Calculated properties

germanium dangling bond back-bonded to three germanium atoms near the interface of GeO2 with Ge(111), 0.9 Å into the Ge from interface 2, total charge 0, reaction: Ge• + H2 → Ge-H + H by HISS (remark: one path at one site in one model; the released atom ends up bonded, not free; not checked against measurements) => relative energy of the initial state (zero: separated neutral dangling bond and H2 gas molecule) 0.11 eV, ETS relative to neutral DB + H2(g) 1.50 eV, FS energy referenced to the separated reactants, neutral dangling bond and gas-phase H2 0.73 eV